{"formula": "diffusion of the Al self-interstitial along the coincidence interface of Al-terminated θ-CuAl2(001) with O-terminated α-quartz SiO2(0001)", "case": "matched at 3:5 surface cells, rotated by 15°, SiO2 strained by 3.5% and -0.4%", "xc": "DFT-PBEsol", "remark": "the same calculation in r2SCAN missed its lab check; an idealized interface; may depend on the cell's width", "migration activation energy Ea,m parallel to [010] [eV]": 1.00, "migration activation energy Ea,m parallel to [-100] [eV]": 1.00}
{"formula": "bare monoclinic HfO2(-111)", "case": "etch step NF3(g) → F (on 1 Hf) + NF2 (on 1 Hf) (NF3 breaking its N-F bond), 1.31 nm² cell", "xc": "r2SCAN+rVV10", "Bader charge of the reacting Hf at the TS [e]": 2.73, "Bader charge of the reacting O at the TS [e]": -1.33, "Bader charge of the reacting N at the TS [e]": 0.78, "Bader charge of the reacting F at the TS [e]": -0.53}
{"formula": "Mo(110) with 0.9 F per nm² on its terrace", "case": "etch step *Mo + *F → MoF(g) (the Mo is an adatom, and takes F from the terrace), 1.12 nm² cell", "xc": "RPBE//r2SCAN+rVV10", "remark": "not checked against measurements; a higher saddle may lie on the way; the open-shell product is less sure", "overall activation energy with desorption included, taken as the largest climb from any state to a later one [eV]": 4.35}
{"formula": "α-cristobalite SiO2(101) with 4.9 F per nm²", "case": "reaction Si* + F* + CH3SH(g) → Si(SCH3)* + HF(g) at a top Si atom (originally bonded to 3 O and 1 F), 1.63 nm² cell", "xc": "RPBE//r2SCAN+rVV10", "remark": "not checked against measurements", "energy change on ligand uptake [eV]": 0.96}